Computed values

Formula, Space group, Theory, ΔEf [eV atom⁻¹]
Ac3Al2MoO9, P-3m1, r2SCAN+U, -3.41